Calculated properties

According to r2SCAN, the (110) surface plane of Nb3CaO6 (space group Immm) has an adsorption energy of whole H2 in r2SCAN of -0.15 eV.
At the r2SCAN+rVV10 level, Bi3Se2S2 (space group C2/m) shows a formation energy of -0.29 eV per atom.
At the r2SCAN+rVV10 level, NbRb3Se4 (space group Pnma) shows a calculated band gap of 2.25 eV.
According to r2SCAN, Rh2YGe2 (space group I4/mmm) has a magnetic moment of 0.00 μB per atom.
According to r2SCAN, Ni3Ho2Si5 (space group Ibam) has a formation energy of -0.82 eV per atom.
According to r2SCAN, AuGd2Ge (space group Amm2) has a density of 9.95 g/cm³, an energy above competing phases of 2 meV/atom, a cohesive energy of 4.74 eV/atom and a states at Fermi level of 0.56 per eV per atom.
At the r2SCAN level, the (0001) surface of Lu5Pb3 (space group P63/mcm) shows a surface energy of 1.05 J/m².
According to the study of a defect (r2SCAN, against HSE06's band edges), Na incorporated on the Sc sublattice in Sc2Se3 (space group Fddd) has a defect's formation energy in mid-gap, under the growth that favours it of 0.76 eV and a defect's formation energy in mid-gap on its cheapest site, under the growth that favours it of 0.76 eV.
At the r2SCAN, against HSE06's band edges level, a N interstitial in MoY2O6 (space group C2/c) shows a defect's donor level, below the conduction-band bottom of 1.85 eV, a defect's acceptor level, above the valence-band top of 2.31 eV and a defect's deepest level, from the nearer band edge of 1.58 eV.
According to r2SCAN+rVV10, beta′-As2Te3 has a shear modulus of 20 GPa and a Young's modulus of 48 GPa.
At the r2SCAN level, the (103) surface of SmMn2Ge2 (space group I4/mmm) shows a surface energy of 1.04 J/m².
At the r2SCAN level, PtGd3 (space group Pnma) shows a formation energy of -0.69 eV per atom.